{"compound": "4H-silicon carbide", "system": "Mg–vacancy complex (Mg(Si)–v(C)), 4H polytype, charge -2, Cs symmetry, local vibrational mode: the 3rd highest of 3, mostly of atoms other than the defect's Mg, in a phonon gap", "method": "DFT-r2SCAN", "lower of the kinetic energy distribution (KED) fractions for the 2 carbon atoms 2.10 Å from the defect's magnesium": 0.02}